First-principles data

Within HSE06, the (001) surface of AuCuIn (I4/mmm) (20.4 Å film) is found to have a calculated band gap of 0.0 eV.
monoclinic NaBiHf2O6 (C2/m) was studied in PBEsol, where its cell length a equals 11.16 Å, its b equals 5.690 Å and its unit-cell edge length c equals 5.626 Å.
Within BEEF-vdW, a (100) slab of monoclinic RbLiZnO2 (C2/m) (slab thickness = 14.3 Å) is found to have a calculated direct gap Eg,dir of 1.323 eV.
A neutral Y-on-Mg antisite defect (Y_{Mg}) in tetragonal MgLa2YO (P4/mmm) (40-atom cell, μi = μi(pure element)) was studied in HSE06 (remark: doubtful: it includes the strain energy of another functional's geometry), where its formation energy E_f equals 0.5 eV.